At the DFT (r2SCAN) level, an O atom (bonded to 2 In and 1 Ga; 2.79 Å from the defect) at interstitial H (charge -1; as H on metal; nearest metals Ga at 1.5 Å, In at 3.0 Å, Ga at 3.2 Å, Ga at 3.4 Å and Ga at 3.5 Å) in InGaZnO4 in a low-density amorphous state at 4.75 g/cm³ (remark: not checked against measurements; a learned potential made the glass; usually not the lowest form at this charge; without the cell's charged background, about 0.2 eV higher per unit of positive charge; with the core hole its sign may differ) shows an initial-state O 1s binding-energy shift (relative to its element's mean in the defect-free film) of -0.14 eV and an initial-state O 1s binding-energy shift (relative to the same atom without the defect) of 0.22 eV.